{"formula": "Cu4In3Sn", "sg": "Pmm2", "case": "-1% uniaxial strain along [100]", "xc": "GGA-PBE", "density of states within about 0.2 eV of the Fermi energy [states/eV per atom]": 0.327, "E_strain [meV per atom]": 0.393, "uniaxial tensile stress (negative in compression) [GPa]": -0.517}
{"formula": "monoclinic WGeSi", "sg": "Cm", "xc": "LDA", "E_form [eV atom⁻¹]": -0.22}
{"formula": "tetragonal PTO", "sg": "P4mm", "xc": "GGA-PBEsol", "ρ [g/cm^3]": 7.997, "mean nearest-neighbour distance [Å]": 1.999, "unit-cell parameter a [Å]": 3.875, "observed": "density 7.9 g/cm³ (single crystal), a = 3.903, c = 4.154 Å (tetragonal perovskite, 293 K)"}
{"formula": "rhombohedral Sn2CGe", "sg": "R3m", "case": "+2.25% biaxial strain parallel to (0001), zero out-of-plane strain", "xc": "GGA-PBE", "density of states within about 0.2 eV of the Fermi energy [states/eV per atom]": 0.173}